When a (100)-oriented monoclinic Zr<sub>2</sub>Pt<sub>2</sub>Ga surface [No. 15] (17.7 Å slab) is calculated with DFT (PBEsol), the work function is 3.9 eV.

When the (001) surface of TiW2 [I4/mmm] (9.5 Å film) is calculated with HSE06 hybrid DFT, the work function is 4.0 eV.

When Sb substituting for Te in a sheet of Ag2TeI6 (1 in 4) is calculated with PBEsol+D3, the work function is 5.7 eV.

When a thin film exposing the (110) face of Ti<sub>3</sub>W<sub>2</sub>Zn (~9 Å thick) is calculated with BLYP, the work function is 3.7 eV.

When a (010)-oriented orthorhombic Y<sub>7</sub>Pd<sub>2</sub>S<sub>2</sub> surface [No. 44] (22.3 Å slab) is calculated with DFT (PBEsol), the work function is 3.7 eV.

We ran MS1 on a (100)-oriented tetragonal ScV<sub>2</sub> surface [No. 139] (7.9 Å slab) and found that its work function is 3.2 eV.

When a (11-20)-oriented O3-sodium titanium disulfide surface (13.9 Å slab) is calculated with HISS, the work function is 3.8 eV.

We ran TM on the (0001) surface of Mg4Pt2Ag [R-3m] (14.2 Å film) and found that its work function is 3.3 eV.

We ran HSE06 hybrid DFT on a 2D slab of Co<sub>2</sub>AsTe<sub>2</sub> (remark: doubtful) and found that its work function is 5.0 eV.

We ran HSEsol on a (10-10)-oriented hexagonal Y<sub>3</sub>Ir<sub>2</sub>NiAl<sub>3</sub> surface [No. 189] (6.0 Å slab) and found that its work function is 3.2 eV.

When a (11-20)-oriented rhombohedral In<sub>3</sub>Te<sub>2</sub> surface [No. 166] (6.5 Å slab) is calculated with r2SCAN meta-GGA, the work function is 4.3 eV.

We ran DFT (PBEsol) on the (11-20) surface of CoPt2O6 [P-31m] (10.2 Å film) and found that its work function is 6.4 eV.